Computed values

Calculations on gaseous Rh(CO)2(NO) (name: dicarbonyl(nitrosyl)rhodium) with binary-encounter-Bethe (BEB) theory on Hartree-Fock orbitals with an ωB97M-V threshold (remark: not checked against measurements) yield an electron collisional ionisation rate coefficient in a Maxwellian plasma with kT_e = 2 eV of 4e-16 m³/s.

Calculations on a free-standing (101) slab of polar orthorhombic (Pca21) ZrO$_{2}$ with 8 cation layers (polar axis along c, 1 × (O → 2 Cl) per face per 37 Å² cell, face polarity as cut) with r2SCAN on r2SCAN+rVV10 geometries (remark: not checked against measurements; the film left that phase as it relaxed, and what it became depends on the search; the bare film is only metastable) yield a reaction energy relative to the bare film per O replaced by 2 Cl, consuming HCl and releasing H$_{2}$O (negative if favorable) of -3.147 eV.

With PBEsol on HSE06 geometries, we obtain for Mg on Hf's site next to W on Hf's site in HfZrO4 [Pc] (polar orthorhombic phase, Hf and Zr in alternate (001) planes, charge -2, spin 1, about C1 symmetry, nucleus: Zr with 7 O at 2.03 to 2.26 Å, 3.4 Å from the atom with the most spin) (remark: hardly checked against measurements for such a metal; the isotropic part is numerically unsure by about 3 MHz; the isotropic part lacks core polarization) an isotropic component of the ⁹¹Zr hyperfine tensor of -9.16 MHz.

With r²SCAN, we obtain for an O atom (bonded to 3 Ga; 3.43 Å from the defect) at an O vacancy (charge +2; the missing O was bonded to 2 Ga and 2 Zn; nearest metals Ga at 2.0 Å, Zn at 2.4 Å, Ga at 2.8 Å, Zn at 2.9 Å and Zn at 3.3 Å) in amorphous phase of In-Ga-Zn-O with 1:4:1 cation stoichiometry (remark: such values missed their lab check; a learned potential made the glass) a ¹⁷O QCC (C_Q) of 5.68 MHz and an electric-field-gradient (EFG) asymmetry η of 0.78.

Calculations on amorphous W$_{50}$Si$_{20}$N$_{30}$ with one W atom replaced by Pd (mean value over the sites sampled) with r²SCAN (remark: not checked against measurements; a learned potential made the glass; only 2 sites gave a value; sites were chosen for an easy hop of the host's atom) yield an E$_{m}$ (hop into adjacent W vacancy) of 0.70 eV.

Calculations on a Si vacancy with added 2 H near the interface of HfO2/SiO2 on Si(001) (3.0 Å into the Si from interface 1, the upper (001) face of Si against SiO2) with HSE06 (remark: one site in one model; a nearby site is lower; a lower state of another sort isn't counted; not checked against measurements) yield a binding energy (positive if bound) relative to 2 separate atoms of interstitial H 6.5 Å into the Si (Fermi level at the VBM of Si) of 3.38 eV and a binding energy (positive if bound) relative to 2 separate atoms of interstitial H 6.5 Å into the Si (Fermi level at mid-gap of Si) of 4.61 eV.

Calculations on a single Cu adatom on the Al_0.75Zn_0.25 top layer of Al(111) with PBEsol (remark: the same calculation in r2SCAN+rVV10 missed its lab check on metal adatoms; the added element's arrangement is assumed) yield an atomic adsorption energy with respect to the isolated atom (negative means binding) of -3.193 eV.

Calculations on cleavage of Al(C$_{2}$H$_{5}$)Br$_{2}$* into Al(C$_{2}$H$_{5}$)Br* + Br* on a D0₂₃ ZrAl$_{3}$(110) slab terminated by Al with RPBE//rev-vdW-DF2 (remark: this method puts whole depositions too far uphill) yield a reaction energy with each species adsorbed separately of -0.22 eV.

Calculations on a Si atom (bonded to 3 O and C) of intact adsorbed (3-aminopropyl)triethoxysilane on am-Al$_{2}$O$_{3}$ with a surface OH concentration of 7.2 per nm² (surface coverage 0.45 nm⁻²) with HSE06 ΔSCF on r2SCAN+rVV10 geometries (remark: not checked against measurements; one small patch, and a learned potential made the glass; the surface is metastable, as it has a lower form) yield a core-level Si 2p3/2 binding-energy shift (relative to Si bonded to 3 O and C in gaseous APTES) of 0.32 eV.

Calculations on the aqueous cleavage of the Si-N bond of Si(NHSiH3)(OH)2-NHSiH3 (a cluster model of silicon nitride) by F⁻ with NH4⁺ (3 further explicit waters, etchant at 1 mol/L, its parts already together, associative path) with ωB97M-V/SMD//B3LYP-D4 (remark: this method missed its lab check) yield an electronic energy of the pre-reaction complex with respect to the separated reactants of -54.9 kJ mol⁻¹, an electronic energy of transition state 1 (silicon–fluorine bond formation) referenced to the infinitely separated reactants of -37.8 kJ mol⁻¹, an electronic energy of the first intermediate (adduct) relative to the separated reactants of -57.7 kJ mol⁻¹, a relative electronic energy of TS2 (H transfer, separated reactants as zero) of -24.2 kJ mol⁻¹, an electronic energy of the adduct intermediate IM2 with respect to the separated reactants of -53.7 kJ mol⁻¹ and a ΔE(TS3, Si–N cleavage) relative to isolated reactants of -41.6 kJ mol⁻¹.

With PBEsol, we obtain for Ni at the Σ7 (321)[-111] symmetric tilt grain boundary in fcc Cu (one solute atom per 0.96 nm²) (remark: the same calculation in r2SCAN missed its lab check) an energy change on moving the solute from a substitutional site in bulk Cu to the most stable segregation site of 0.01 eV.

With r2SCAN on r2SCAN+rVV10 geometries, we obtain for an unsupported (001) nanosheet comprising 6 cationic layers of m-Hf$_{0.5}$Zr$_{0.5}$O$_{2}$ (P21/c) (layer-ordered Hf/Zr, (2×1) surface cell, no adsorbates, 2 La on Hf sites with 1 O vacancy per 53 Å² cell, dopants one cation layer below the surface on the face with the lower pre-doping vacuum level) (remark: the same calculation in r2SCAN+rVV10 missed its lab check; the doped film is only metastable) an E$_{seg}$ vs. slab center (negative favors segregation) of 0.020 eV per La.

Calculations on an adsorbed Pd monomer at a type-B step (triangular microfacet) on Au(111) with r2SCAN+rVV10 (remark: this method missed its lab check on barriers) yield an upper-terrace diffusion barrier (hopping) of 0.078 eV, a hop barrier for an adatom attached at the step's foot, moving along the step of 0.448 eV, an activation energy for hopping down over the step edge, starting at the upper edge of 0.640 eV, a saddle-point energy for hopping down the step relative to the terrace-diffusion saddle point of 0.448 eV, a descent saddle-point energy for the exchange mechanism, relative to the upper-edge adsorption site of 0.251 eV and an Ehrlich–Schwoebel barrier for exchange (step-descent saddle energy minus terrace saddle energy) of 0.059 eV.

With HSE06 + transition-state theory with a kT/h prefactor, we obtain for a-HfO$_{2}$/a-Al$_{2}$O$_{3}$ interface with a nearby oxygen vacancy (0.1 Å into the amorphous Al2O3 from interface 1, total charge 0, reaction: the O vacancy + H2 → 2 H on its cations) (remark: one path at one site in one model; the vacancy has moved by the start; more than one step, with one saddle converged; a lower spin state wasn't relaxed; not checked against measurements) a decadic logarithm of the forward rate constant in 1/s, corrected for zero-point energy, at 125 °C of 0.6 and a decadic logarithm of the forward rate constant in 1/s, corrected for zero-point energy, at 400 °C of 5.8.

Calculations on bond cleavage in isolated Cr(C$_{2}$H$_{4}$)(CO)$_{4}$⁻ giving Cr(C$_{2}$H$_{4}$)(CO)$_{3}$⁻ + CO with ωB97M-V//ωB97X-D3(BJ) (remark: not checked against measurements; the double hybrid and the other functionals disagree) yield an energy change on dissociation at 0 K of 1.42 eV.

Calculations on the reaction Al(dmap)* → Al* + dmap* on Al-terminated θ-CuAl2(001) precovered with 2.7 dmap per nm² (1.83 nm² cell, dmap: 1-dimethylamino-2-propoxide) with r2SCAN+rVV10//rev-vdW-DF2 (remark: the same calculation in rev-vdW-DF2 missed its lab check on clean surfaces' barriers; the surface itself rearranges; the layer rearranges into a higher form than its reference, and a lower one may exist; the search may have missed a lower arrangement of the layer; only an estimate, as no saddle converged) yield a forward activation barrier from the adsorbed reactant of 0.82 eV.

With HSE06, we obtain for Bi on Ge's site next to P on Ge's site in diamond-cubic Ge [Fd-3m] (net spin 0 μB at charge +2 and 1 μB at charge +1) (remark: one charge is never the lowest (negative U); the pair isn't bound at some charges; such values missed their lab check) an E(q = +2, R$_{eq}$ of q = +1) − E(q = +2, R$_{eq}$ of q = +2) of 0.22 eV, a Huang–Rhys factor in charge state +2, starting from the geometry of charge state +1 of 14, an energy of the effective phonon mode at charge +2, 1D configuration coordinate for the +2/+1 transition of 15 meV and an energy of the effective phonon mode at charge +1, 1D configuration coordinate for the +2/+1 transition of 11 meV.

Calculations on layered hexagonal (held flat) AlN with Zn on 16.7% of the cation sites and Hf on 16.7% of the cation sites (clamped to the wurtzite phase's (0001) plane at +3% biaxial strain, one quasi-random Al32Zn8Hf8N48 cell) with r2SCAN+rVV10 (remark: not checked against measurements) yield an a of 3.310 angstrom and a unit-cell parameter c of 4.445 angstrom.

Calculations on the O atom (of those within 4 Å) whose 1s level changes most at an O vacancy (charge 0) in amorphous In-Zn-O with In:Zn = 1:1 with r2SCAN with half a core hole (remark: such values missed their lab check; a learned potential made the glass; some sites may ionize in a larger cell; some sites aren't minima in HSE06; some sites include a lasting rearrangement of the glass) yield a variability (1 SD) of the shift in the intensity-weighted mean energy of the O K-edge absorption across 25 sites of 0.19 eV, an O K-edge absorption centroid shift relative to the same atom without the defect, averaged over the 10 sites coordinated by 2 In and 2 Zn of -0.21 eV, an O K-edge absorption centroid shift relative to the same atom without the defect, averaged over the 3 sites coordinated by 3 In and 1 Zn of -0.06 eV and an O K-edge absorption centroid shift relative to the same atom without the defect, averaged over the 7 sites coordinated by 1 In and 3 Zn of -0.16 eV.

Calculations on heavily oxygen-doped BAs (F-43m, 1.1×10²¹ dopant atoms/cm³ on 3.12% of the arsenic sites) (periodic doping, neutral dopants in a C$_{2v}$ configuration, cell held at the pristine r2SCAN size and shape, no spin-orbit interaction) with r²SCAN (remark: not checked against measurements; another form is close in energy, and other methods may prefer it) yield a ΔE$_{VBM}$ (doped minus undoped, host cores aligned) of -0.101 eV, a spectral weight P$_{Km}$(k) of the valence band edge state of 74 %, an O character at the top of the valence band of 2.5 % and a VB edge exchange splitting (minority spin minus majority spin) of -0.013 eV.

With harmonic transition-state theory on optB88-vdW//rev-vdW-DF2, we obtain for CH$_{3}$CH(CH$_{3}$)OH* dissociation to CH$_{3}$CH(CH$_{3}$)O* + H* on CH$_{3}$/Ru(0001) with 5.9 CH$_{3}$ species/nm² (supercell area of 1.02 nm²) (remark: the same calculation in rev-vdW-DF2 missed its lab check on clean surfaces' barriers; any barrier to entering the layer is left out; may be too fast, as any rise to the separated fragments isn't counted) a log10 γ (reaction probability per gas-phase collision with the surface, no blocking by the layer, 300 °C) of -0.9.

With r2SCAN+rVV10, we obtain for a single Y adatom on Rh(110) (remark: this method missed its lab check on barriers; the slab's magnetism may be an artefact) a hopping barrier along the easiest diffusion direction of 0.063 eV, an E$_{d}$ (hopping, second easiest direction) of 1.191 eV and an E$_{a}$ for exchange with a surface atom of 0.498 eV.

Calculations on single Pb atom on freestanding 1T-SnS$_{2}$ monolayer with one S vacancy in the top S layer (landing site when arriving from above) with r2SCAN+rVV10 yield a Pb Bader charge of 0.79 e, a Pb magnetic moment (Hirshfeld) of 0.00 μB, a net spin magnetization of 0.0 μB, a distance of closest approach between Pb and S atoms of 2.72 angstrom and a distance of closest approach between Pb and Sn atoms of 2.92 angstrom.

With r2SCAN+rVV10, we obtain for a single Cr adatom at a B step (with a triangular microfacet) of Pt(111) (remark: the slab's magnetism may be an artefact) an energy at the lower step edge relative to the terrace of -0.729 eV.